compound & system & theory & remark & result \\
\hline
SiBr2Cl adsorbed on Si-terminated ZrSi2(021) (axes c < a < b) & - & r2SCAN+rVV10//rev-vdW-DF2 & the same calculation in rev-vdW-DF2 missed its lab check & formation energy relative to HCl(g), SiH$_4$(g), HBr(g) and H$_2$(g) -3.72 eV \\
subsurface interstitial H under the Al/Sc-terminated Al3Sc(111) surface & 1.1 H atoms/nm², most stable site up to 2.15 Å deep & rev-vdW-DF2 & this method missed its lab check on pure metals & incorporation energy of H with μ_H = ½ E(H$_2$) (gas-phase molecule, negative if exothermic) 0.15 eV; energy difference ΔE with respect to H at the surface adsorption site 0.60 eV \\
a-Si$_3$N$_4$ with 4.3 NH$_2$/nm² and 4.3 NH/nm² & reaction N-H* + Ru(EtCp)2 → N-Ru(EtCp)* + EtCpH (Ru(EtCp)2 = bis(ethylcyclopentadienyl)ruthenium) at a full inhibitor layer of HCOOH (bound by HCOOH + NH2* → CHO2* + NH3; 4.3 per nm²), less one molecule per cell,, 1.16 nm² periodic slab, gas held at 10 Pa & transition-state theory on rev-vdW-DF2//r2SCAN+rVV10 & not checked against measurements; an unconfirmed saddle; crowded by its periodic images; its edge-sharing tetrahedra may be unusually reactive; one patch of a glass that a learned potential made; the separated products may be too high; the slab has a lower form; with estimated vibrations & base-10 logarithm of the per-site net rate in s⁻¹ at 150 °C, assuming no competing reactions -25.0; base-10 logarithm of the per-site net rate in s⁻¹ at 250 °C, assuming no competing reactions -20.5; base-10 logarithm of the per-site net rate in s⁻¹ at 350 °C, assuming no competing reactions -17.4 \\
amorphous InGaZnO4 of low density (5.53 g/cm³) & In atom (bonded to 5 O at 2.03 to 2.29 Å), defect-free, quenched sample 4 & r2SCAN & such values missed their lab check, which had only other elements; a learned potential made the glass & QCC C_Q for In-115 -216 MHz; electric field gradient asymmetry parameter 0.63 \\
one Mg atom on free-standing monolayer 1H-MoSe2 with two neighbouring empty Se columns & - & r2SCAN+rVV10 & this method missed its lab check & E$_{sheet}$ + E$_{free}$ atom − E$_{sheet}$+atom at the most stable site 2.43 eV; E$_{TS}$ − E$_{free}$ atom for penetration through the sheet -1.78 eV; energy relative to bulk Mg at its deepest site -0.62 eV; E$_{TS}$ for penetration vs. bulk Mg 0.03 eV; energy at the most stable site relative to an adatom on the pristine sheet -2.00 eV; saddle-point energy for permeation through the sheet, relative to an adatom on the pristine sheet -1.36 eV \\
dissociation of SiI$_2$OCH(CH$_2$N(CH$_3$)$_2$)(CH$_3$)* into SiIOCH(CH$_2$N(CH$_3$)$_2$)(CH$_3$)* and I* on Ni-terminated δ-Ni$_2$Si(100) (cell axes b < a < c) & - & harmonic transition-state theory on optB88-vdW//rev-vdW-DF2 & the same calculation in rev-vdW-DF2 missed its lab check on barriers & log₁₀ of the forward rate constant k$_f$ (s⁻¹) at 200 °C 11.0; log₁₀ of the forward rate constant k$_f$ (s⁻¹) at 300 °C 11.3; log₁₀ of the forward rate constant k$_f$ (s⁻¹) at 400 °C 11.4; log10 of the reverse rate coefficient in s⁻¹ per surface site at 300 °C, for unit coverages of the reacting species 7.3 \\
polar orthorhombic (Pca21) Hf0.5Zr0.5O2 with Ca on 3.12% of the cation sites and compensating vacancies on 1.56% of the O sites & clamped to the polar phase's (111) plane at -1% biaxial strain, in its own lowest orientation, one quasi-random Zr16Hf15CaO63 cell & HSE06 on r2SCAN+rVV10 geometries & not checked against measurements & offset of the highest occupied level from that of the polar Pca2_1 film, aligned at the anions 0.00 eV; conduction-band offset relative to the polar Pca21 film (anion-aligned) 0.00 eV \\
HCl on an a-Al$_2$O$_3$ slab with a surface density of 7.2 F per nm² & adsorbed without dissociation, 0.90/nm² & r2SCAN+rVV10 & one small patch, and a learned potential made the glass; the surface is metastable, as it has a lower form; a bond of the surface opens & E$_{def}$(surface) 0.58 eV; adsorbate distortion energy 0.09 eV; interaction energy between the distorted adsorbate and distorted surface -1.35 eV; nonlocal dispersion component of E$_{ads}$ -0.11 eV; adsorption-induced change in zero-point energy 0.06 eV; highest harmonic vibrational frequency of the adsorbate 2026 cm⁻¹ \\
P63mc ZnO containing 1.2×10²¹ cm⁻³ of Zr_Zn substitutional defects (2.78% of Zn sites) & periodically repeated neutral dopants, lattice constants fixed at the undoped r2SCAN values & r2SCAN & not checked against measurements & SOC-induced change in E$_F$ − E$_{CBM}$ (undoped host, rigid-band approximation, same electron concentration) 0.000 eV \\
isolated slab with 8 metal-atom layers built from bulk P21/c Hf$_{0.5}$Zr$_{0.5}$O$_2$ in the (011) orientation & alternating Hf/Zr layers, 3 substitution(s) of 2 F for one O per 38 Å² cell on each side & r2SCAN+rVV10 & not checked against measurements & ECN of cation layer 1 from the higher-vacuum-level face 5.9; ECN of cation layer 2 from the higher-vacuum-level face 6.8; ECN of cation layer 3 from the higher-vacuum-level face 6.7; ECN of cation layer 4 from the higher-vacuum-level face 6.8; ECN of cation layer 5 from the higher-vacuum-level face 6.8; ECN of cation layer 6 from the higher-vacuum-level face 6.6 \\
SiH3(NMe2) adsorbed on dried amorphous SiO2, with strained, exposed Si and 1.4 free OH per nm² & coverage 0.69 per nm², intact & r2SCAN+rVV10 & one small patch, and a learned potential made the glass; the surface is metastable, as it has a lower form; at best metastable, as a reacted form is lower in r2SCAN+rVV10 & shortest N_ads–Si_surf bond distance 1.90 angstrom; largest change in Si–N bond distance upon adsorption 0.121 angstrom; largest change in C–N bond distance upon adsorption 0.051 angstrom; largest change in Si–H bond distance upon adsorption -0.014 angstrom \\
wurtzite GaN with Zn on 16.7% of the cation sites and Ti on 16.7% of the cation sites & (0001) film at 0% biaxial strain, one quasi-random Ga32Zn8Ti8N48 cell, single domain & r2SCAN & not checked against measurements & e33 0.89 C m⁻²; e31 -0.38 C m⁻²; e15 -0.20 C m⁻²; effective piezoelectric stress coefficient e$_{31}$,f of a clamped film -0.69 C m⁻² \\